DFT results

Q: What does r2SCAN meta-GGA give for La$_{3}$NiSi$_{3}$ (Imm2, No. 44)?
A: The number of electrons in occupied 3p states per Si atom is 2.9 and the barycentre of the filled part of the Si 3p band referenced to the Fermi energy is -2.50 eV.

Q: What does r2SCAN meta-GGA give for Ti$_{6}$PtSn (Pm-3, No. 200)?
A: The N(E$_{F}$) including spin-orbit coupling is 1.01 per eV per atom.

Q: What does r2SCAN meta-GGA give for MnPd4Au (C2/m)?
A: The bandgap calculated with spin–orbit coupling (SOC) is 0.00 eV.

Task: estimate the r2SCAN meta-GGA result for Ba$_{3}$CaBi$_{2}$O$_{9}$ (Immm, No. 71).
Answer: VB1–VB2 splitting 0.02 eV

Q: What does r2SCAN meta-GGA give for CaAgSi (P-6m2)?
A: The 400–700 nm absorption cross section per volume of a sphere in water in the small-particle limit is 15 μm²/μm³ and the 700–1350 nm absorption cross section per volume of a sphere in water in the small-particle limit is 7.4 μm²/μm³.

Task: estimate the r2SCAN+rVV10 result for Tl2AgNp3S8 (Cm).
Answer: electric field gradient (EFG) V$_{zz}$ at silver nuclei -1.97 ×10²¹ V/m² and silver electric field gradient (EFG) asymmetry parameter 0.33

Q: What does r2SCAN + spin-orbit coupling give for barium titanium selenide (BaTiSe$_{3}$) (Cc, No. 9)?
A: The spin splitting of the valence band is 0.00 meV, the spin-splitting parameter α of the valence band is 0.12 eV Å, the conduction-electron spin splitting is 19 meV and the conduction band spin splitting parameter α$_{c}$ is 0.31 eV Å.

Q: What does r2SCAN meta-GGA give for Sc$_{3}$Mg (P6$_{3}$/mmc, No. 194)?
A: The worst-axis ρ$_{0λ}$ is 22.2 ×10⁻¹⁶ Ω m² and the spin polarization of the current is 19 %.

Q: What does r2SCAN meta-GGA give for Ba$_{4}$ZrTi$_{3}$O$_{12}$ (R-3m, No. 166)?
A: The number of electrons in occupied 5p states per Ba atom is 5.9, the occupied Ba 5p band center relative to the valence band maximum is -10.76 eV, the number of electrons in occupied 4d states per Zr atom is 1.8, the occupied Zr 4d band center relative to the valence band maximum is -3.48 eV, the number of electrons in occupied 3d states per Ti atom is 2.0 and the occupied Ti 3d band center relative to the valence band maximum is -3.05 eV.

Task: estimate the r2SCAN meta-GGA result for NbPt$_{14}$Zn (P4/mmm, No. 123).
Answer: reflectance at 450 nm 68 %, reflectance at 550 nm 73 %, reflectance at 633 nm 73 % and reflectance at 650 nm 73 %

Task: estimate the r2SCAN shifted to the HSE06 gap result for Hf$_{3}$GeO$_{8}$ (I-42m, No. 121).
Answer: ordinary refractive index at 589 nm 2.10 and n$_{c}$(589 nm) 2.03

Q: What does r2SCAN meta-GGA give for YNbGa (P4/nmm)?
A: The number of electrons in occupied 4d states per Y atom is 1.9, the barycentre of the filled part of the Y 4d band referenced to the Fermi energy is -1.68 eV, the number of electrons in occupied 4d states per Nb atom is 4.2, the barycentre of the filled part of the Nb 4d band referenced to the Fermi energy is -1.50 eV, the number of electrons in occupied 4s states per Ga atom is 1.1 and the barycentre of the filled part of the Ga 4s band referenced to the Fermi energy is -6.41 eV.

Task: estimate the r2SCAN+U result for monoclinic CuPtSbO6 (C2/c).
Answer: number of electrons in occupied 5p states per Sb atom 1.0, occupied Sb 5p band center relative to the valence band maximum -5.39 eV, number of electrons in occupied 2p states per O atom 4.9 and occupied O 2p band center relative to the valence band maximum -3.52 eV

Q: What does r2SCAN meta-GGA give for ZnMnGa4S8 (C2)?
A: The C11 is 87.5 GPa, the C12 is 38.7 GPa, the C13 is 13.3 GPa, the C22 is 74.9 GPa, the C23 is 38.8 GPa and the C33 is 87.6 GPa.

Q: What does r2SCAN meta-GGA give for Ag2Nb3AsS6 (Amm2)?
A: The number of electrons in occupied 4d states per Ag atom is 9.8, the barycentre of the filled part of the Ag 4d band referenced to the Fermi energy is -3.77 eV, the number of electrons in occupied 4d states per Nb atom is 4.1, the number of electrons in occupied 4s states per As atom is 1.9, the barycentre of the filled part of the As 4s band referenced to the Fermi energy is -9.72 eV and the number of electrons in occupied 4p states per As atom is 3.5.

Q: What does r2SCAN meta-GGA give for SrIrGe (P213)?
A: The volume per atom is 24.0 Å^3/atom.